Formula, Space group, System, Method, Remark, Surface energy [J/m2]
trigonal Mo3MnGa2C2, No. 156, "(11-20) face, 7.5 Å slab", PET-OMat-S (machine-learned potential), -, 2.12
orthorhombic Ti2Ni3, No. 63, "(001) face, 6.4 Å slab", r²SCAN+rVV10, doubtful: it includes the strain energy of another functional's geometry, 2.28
FeB-type HfSi, Pnma, "(001) surface, 10.4 Å film", SevenNet-l3i5 (machine-learned potential), -, 2.09
trigonal TiPd7Cu4, No. 164, "(10-10) face, 11.1 Å slab", r²SCAN+SOC, doubtful: it includes the strain energy of another functional's geometry, 1.70
tetragonal Y2SbTe, No. 123, "(110) face, 18.3 Å slab", PET-OMAD-S (machine-learned potential), -, 0.51
Zn7Al, I4/mmm, "(100) surface, 3.9 Å film", r²SCAN+D3(BJ), -, 1.29
tetragonal DyIr2Si2, No. 139, "(100) face, 4.0 Å slab", PBEsol, -, 2.23
B19 TiAu, No. 51, "(100) face, 18.4 Å slab", EAM (force field), -, 1.04
cubic VRu3, No. 221, "(111) face, 13.0 Å slab", PBEsol, -, 2.52
CaZnSbH, R-3m, "(11-20) surface, 4.3 Å film", HSE06, -, 0.43
tetragonal TiVGe, No. 139, "(001) face, 20.8 Å slab", LDA, doubtful: it includes the strain energy of another functional's geometry, 1.80
CuAl2-type AgIn2, -, "(100) face, 6.8 Å slab", SevenNet-0 (machine-learned potential), -, 0.39